Simulation summary

We ran PET-OMAD-S (machine-learned potential) on Ti2CoPd2Si4 in P-3m1 (+1.6% uniaxial deformation along [11-20]) and found that its energy difference ΔE with respect to the unstrained lattice is 1.504 meV/atom and its uniaxial normal stress (compression negative) is 2.107 GPa.

When Mg2GeSiO6 in Cc (+1.2% uniaxial deformation along [001]) is calculated with MACE-MPA-0 (machine-learned potential), the energy difference ΔE with respect to the unstrained lattice is 0.850 meV/atom and the uniaxial normal stress (compression negative) is 2.035 GPa.

We ran MACE-MPA-0 (machine-learned potential) on BaMgF4 in Cmcm (+2% uniaxial deformation along [010]) and found that its energy difference ΔE with respect to the unstrained lattice is 0.975 meV/atom and its uniaxial normal stress (compression negative) is 1.027 GPa.

When LaSc3As4Se4 in Pm (under biaxial strain of +0.75% in the (010) plane) is calculated with PET-MAD-S 1.6 (machine-learned potential), the energy difference ΔE with respect to the unstrained lattice is 0.843 meV/atom and the mean in-plane stress (negative in compression) is 0.809 GPa.

We ran DFT-PBEsol on Fe3Ge in Fm-3m (under biaxial strain of +2% in the (110) plane) (remark: doubtful) and found that its energy difference ΔE with respect to the unstrained lattice is 10.64 meV/atom.

We ran MACE-MPA-0 (machine-learned potential) on W6Mo3Cr3C7N5 in P1 (under biaxial strain of +0.5% in the (001) plane) and found that its energy difference ΔE with respect to the unstrained lattice is 0.955 meV/atom and its mean in-plane stress (negative in compression) is 3.103 GPa.

When Ge7Si in P-4m2 (-2.4% biaxial strain in the (001) plane, other dimensions held) is calculated with DFT (r2SCAN), the energy difference ΔE with respect to the unstrained lattice is 16.27 meV/atom and the mean in-plane stress (negative in compression) is -4.841 GPa.

We ran DFT (r2SCAN) on β-quartz SiO2 (-0.8% uniaxial deformation along [0001]) and found that its energy difference ΔE with respect to the unstrained lattice is 0.318 meV/atom and its uniaxial normal stress (compression negative) is -0.829 GPa.

When HRhS2 in Pmn21 (under biaxial strain of +0.8% in the (010) plane) is calculated with rev-vdW-DF2, the energy difference ΔE with respect to the unstrained lattice is 1.065 meV/atom and the mean in-plane stress (negative in compression) is 1.345 GPa.

We ran SevenNet-0 (machine-learned potential) on TaMo7 in P4/mmm (-1.6% uniaxial deformation along [110]) and found that its energy difference ΔE with respect to the unstrained lattice is 1.611 meV/atom and its uniaxial normal stress (compression negative) is -1.963 GPa.

When AgAlS2 in Pna21 (uniaxially strained by +3% along [001], zero transverse strain) is calculated with DFT (r2SCAN), the energy difference ΔE with respect to the unstrained lattice is 7.023 meV/atom and the uniaxial normal stress (compression negative) is 3.475 GPa.

When Y2ZrIr3 in P4/mmm (under biaxial strain of -1% in the (001) plane) is calculated with PET-MAD-S 1.6 (machine-learned potential), the energy difference ΔE with respect to the unstrained lattice is 1.970 meV/atom and the mean in-plane stress (negative in compression) is -1.676 GPa.